Simulation summary

When the Al–O complex (Al_{B}–O_{N}) in hexagonal boron nitride (at the measured lattice, charge 0, spin 1/2, about Cs symmetry, nucleus: B with 3 N at 1.44 to 1.45 Å, 2.56 Å from the atom with the most spin, mean of 2 alike) is calculated with HSE06 hybrid DFT (remark: in a test radical the isotropic part was over 25% off the all-electron value), the a_iso(¹¹B) is -0.66 MHz and the ¹¹B anisotropic hyperfine constant b (A∥ = a + 2b) is -1.18 MHz.